* NbC (Fm-3m), interstitial H, under 1 bar of H2, if no compound forms: r2SCAN meta-GGA (remark: not checked against measurements; the defect's cell may have distorted, which slightly raises its energy) log10 of the equilibrium concentration of dissolved H in atoms per host atom at 100 °C -29.9, log10 of the equilibrium concentration of dissolved H in atoms per host atom at 400 °C -17.9, log10 of the equilibrium concentration of dissolved H in atoms per host atom at 800 °C -12.4
* H on O's site in a stack of monoclinic HfO2(001) between TiN(111) electrodes, 2.0 Å from the electrode's outer plane at interface 1, at a site bonded to 2 Hf + 1 Ti, 6.3×10¹³ per cm²: DFT (PBEsol) (remark: one site in one model) Bader charge transfer from defect to electrode, in electrons gained by the electrode 0.13, net Bader charge of the H atom -0.68 e
* interstitial N atom beneath the Mo(110) surface, the most weakly bound atom of an adsorbed layer of 10.7 N atoms/nm² (6 per cell), with the others left on the surface, most stable site up to 2.15 Å deep: RPBE on rescaled rev-vdW-DF2 geometries (remark: the same calculation in rev-vdW-DF2 missed its lab check on pure metals) ΔE relative to on-surface N -0.10 eV
* c-CeO2(110) (fluorite, Fm-3m, free-standing slab, 8 cation layers), with 2 × (O replaced by 2 F) on each face per 42 Å² cell: r2SCAN+rVV10 (remark: not checked against measurements) eff. coordination no., cation layer 1 from the surface, avg. of both faces 6.0, eff. coordination no., cation layer 2 from the surface, avg. of both faces 7.9, eff. coordination no., cation layer 3 from the surface, avg. of both faces 8.0, eff. coordination no., cation layer 4 from the surface, avg. of both faces 8.0
* 4H-SiC (P63mc), interstitial N next to interstitial O, 4H polytype, charge +2, spin 1/2, about Cs symmetry, nucleus: O with 1 C at 1.43 Å and 2 Si at 1.71 to 1.74 Å, part of the defect, 2.11 Å from the atom with the most spin: r2SCAN on HSE06 geometries (remark: in a test radical the isotropic part was over 25% off the all-electron value) ¹⁷O isotropic hyperfine coupling constant -1.60 MHz, uniaxial hyperfine constant b of the oxygen-17 nucleus (A∥ = a + 2b) -2.58 MHz
* cubic ZnSe (F-43m), (111) ISF, under 3% tensile strain along the plane's normal, counting the work against that constant stress, repeated every 47 Å: HSE06 on r2SCAN geometries (remark: not checked against measurements) calculated band gap of the perfect crystal 2.215 eV
* amorphous In-Ga oxide (In:Ga = 1:1), In atom (neighbours O at 2.12, 2.12, 2.14 and 2.27 Å; H at 1.78 and 2.34 Å; nearest metal Ga at 3.07 Å; 1.78 Å from the defect) at an O vacancy holding two H (charge 0; as two H on metals; the missing O was bonded to 2 In and 1 Ga; nearest metals Ga at 1.9 Å, In at 2.1 Å, In at 2.2 Å, Ga at 3.6 Å and In at 3.7 Å): r2SCAN ΔSCF (remark: not checked against measurements; a learned potential made the glass) In 3d core-level shift (CLS) from the mean In binding energy in the pristine film -0.14 eV
* gaseous MoCp(CO)(NO), name: carbonyl(cyclopentadienyl)(nitrosyl)molybdenum: ωB97M-V//ωB97X-D3(BJ) cation relaxation energy (E_relaxed − E_neutral geometry) -0.28 eV, anion energy change on optimisation from the neutral molecule's geometry -0.33 eV